Ag₄IrMg₅ (P4/mmm) | DFT (r2SCAN) | reflection dip wavelength λ_dip 600 nm | reflectivity at the dip 68 %
Ga₄Ni₆La (P-6m2) | DFT (r2SCAN) | reflectivity (450 nm) 44 % | reflectivity (550 nm) 54 % | reflectivity (633 nm) 59 % | reflectivity (650 nm) 60 %